Er5S7 (C2/m): calculated and measured properties

Density. Calculations give 6.66 g/cm³ with r2SCAN meta-GGA. Experiment gives 6.71 g/cm³ (x-ray).